Computed values

Crystal, System, Method, Result
bromine-passivated Ge(100)-2×1 surface with one bromine atom on each dimer atom, "etch step (*Ge)2(*GeBr)GeBr + HCl(g) → (*Ge)2GeBrCl + *GeHBr (HCl breaking the Ge-Ge dimer bond), 1.28 nm² cell", r²SCAN+rVV10, zero-point correction to the activation barrier (from the adsorbed state) -0.08 eV; zero-point correction to the transition-state energy (relative to the separated reactants) -0.06 eV; zero-point correction to the adsorption energy before reaction 0.02 eV; zero-point correction to the reaction energy (from the separated reactants to the product) 0.05 eV
α-cristobalite SiO2(101) surface with 4.9 single silanol groups/nm², "reaction O-BF2* + H2O → O-BF(OH)* + HF (co-reactant's ligand exchange; following O-H* + BF3 → O-BF2* + HF; the grafted B is bonded to one O of the surface), 1.63 nm² cell", r²SCAN+rVV10, zero-point correction to the activation barrier (from the adsorbed state) -0.09 eV; zero-point correction to the transition-state energy (relative to the separated reactants) 0.06 eV; zero-point correction to the adsorption energy before reaction 0.15 eV; zero-point correction to the reaction energy (from the separated reactants to the separated products) 0.00 eV